* Se4Y2Yb [Pnma]: HSE06 hybrid DFT computed E_g 1.03 eV
* Na3NiO3 [P-1]: HSE06 hybrid DFT computed E_g 3.17 eV
* maricite-type FeNaO4P: r2SCAN+U computed E_g 3.46 eV
* MgCl2·4H2O [Pbcn]: HSE06 hybrid DFT computed E_g 6.96 eV